Computed values

| crystal | space group | case | functional | result |
|---|---|---|---|---|
| Mg2MnCuSi2 | P4/nmm | - | r²SCAN | formation energy from the elements -0.20 eV/atom |
| Cs2NiI4 | No. 139 | transition: Néel | r²SCAN+U fit to orders, Monte Carlo | antiferromagnetic ordering temperature T_N by total-energy mapping 172 K |
| V2FeB7 | No. 166 | - | GGA-PBE | maximum atomic magnetic moment μ_max 1.41 Bohr magnetons; magnetic polarization J 0.00 T; abs(P(E_F)) 0.0 %; energy of the lowest non-ferromagnetic order relative to the ferromagnetic state -15 meV per magnetic atom |
| Ca2CdTeO6 | P21/c | - | r²SCANh | formation energy from the elements -2.19 eV/atom |